{"compound": "AuBSe₂", "space_group": "I4̄2d", "method": "r²SCAN", "electron effective mass m* [m₀]": 0.10}
{"compound": "PtVNb₂", "space_group": "P4₂/mmc", "system": "AFM stacking of FM (110) layers", "method": "PBEsol", "remark": "doubtful", "total magnetic moment per atom [Bohr magnetons per atom]": 0.1}
{"compound": "C₁₀H₆B₂F₄N₄", "space_group": "C2/m", "system": "under 2 GPa", "method": "LDA", "electron effective mass m* [m₀]": 3.45}
{"compound": "CsBH2F2", "space_group": "P1", "method": "rSCAN", "remark": "doubtful: it includes the strain energy of another functional's geometry", "formation enthalpy [eV atom⁻¹]": -1.8}
{"compound": "In2Al3N3P2", "space_group": "R3m", "method": "SevenNet-0 (machine-learned potential)", "remark": "doubtful: it relaxed to a cell whose proportions differ from the given one's by over 8%", "lowest optical-branch frequency at the BZ center (negative for an imaginary mode) [cm-1]": 32.56}
{"compound": "AlSCl", "space_group": "R3m", "system": "uniaxial [112̄0] strain of +0.8%", "method": "LDA", "calculated lowest direct bandgap [eV]": 3.517}
{"compound": "cesium lithium tungstate", "space_group": "I4̄", "method": "WC", "formation enthalpy [eV atom⁻¹]": -2.3}
{"compound": "Cu4InGaAl2S8", "space_group": "Amm2", "system": "+1% uniaxial strain along [100]", "method": "PBEsol+D3", "calculated E_gap [eV]": 0.8}